Calculated properties

When an O vacancy in amorphous In-Ga-Zn oxide (In:Ga:Zn = 2:1:2) (Fermi level at the conduction band minimum, against ½O2) is calculated with DFT (r2SCAN) (remark: a learned potential made the glass; not checked against measurements), the inter-sample standard deviation of the defect formation energy at its most stable site, charge +2 is 0.22 eV.